SnP (space group #164), Bi-for-Sn substitution (Bi$_{Sn}$), 1 in every 18 substituted
functional: DFT (PBE)
a: 4.159 Å
c-axis lattice parameter: 7.019 Å
average distance from the impurity site to the 3 nearest atoms: 2.763 Å
change in cell volume per atom: 0.817 %